## model native oxide of Cu: Cu2O(100), bridging OH coverage 5.6 per nm², reaction O-H* + Ru(C6H6)(chd) → O-Ru(chd)(C6H6·H)* (Ru(C6H6)(chd) = (benzene)(1,3-cyclohexadiene)ruthenium), supercell area 1.43 nm², p_gas = 10 Pa
transition-state theory on rev-vdW-DF2//r2SCAN+rVV10 results
remark: this method missed its lab check on sticking probabilities; a lower path may exist; with estimated vibrations
log10 of the forward rate constant from the adsorbed state (s⁻¹) at 250 °C: -4.4

## amorphous TiO2 with 4.1 OH per nm², reaction Ru(tmm)(CO)3 → Ru(tmm)(CO)2* + CO (Ru(tmm)(CO)3 = tricarbonyl(trimethylenemethane)ruthenium) at a full inhibitor layer of butanethiol (bound by BuSH + OH* → C4H9S* + H2O; 2.7 per nm²), 1.46 nm² cell, gas at 10 Pa
transition-state theory on HSE06-D3(BJ)//r2SCAN+rVV10 results
remark: not checked against measurements; one patch of a glass that a learned potential made; with estimated vibrations
log10 of the forward rate constant from the adsorbed state (s⁻¹) at 250 °C: -6.8